the Mo-Ir-Cu-Pt compound Mo2IrCu2Pt3 [Pmm2] was studied in HSE, where its volume per atom equals 14.3 Å³ per atom.